Calculated properties

- Mg2C3 (space group Pnnm): HSE06 volume per atom 12.5 Å^3/atom